According to DFT-r2SCAN, MoGaAl (P-1) has an average Bader charge of Mo of -0.87 e, an average Bader charge of Ga of -0.28 e and an average Bader charge of Al of 1.15 e.
At the r2SCAN+rVV10 level, Y5ZnBi2 (Pnma) shows an average Bader charge of Y of 1.28 e, an average Bader charge of Zn of -2.42 e and an average Bader charge of Bi of -1.99 e.
At the r2SCAN+rVV10 level, C$_{3}$H$_{14}$F$_{2}$N$_{2}$O$_{13}$S$_{2}$U$_{2}$ (P2$_{1}$) shows an average Bader charge of N of -1.13 e, an average Bader charge of H of 0.33 e, an average Bader charge of U of 3.16 e, an average Bader charge of C of 0.20 e, an average Bader charge of O of -1.23 e and an average Bader charge of S of 4.10 e.
According to DFT-r2SCAN, Mg3Ru3Ga2B (P-62m) has an average Bader charge of Mg of 1.61 e, an average Bader charge of Ru of -0.99 e, an average Bader charge of Ga of -0.68 e and an average Bader charge of B of -0.48 e.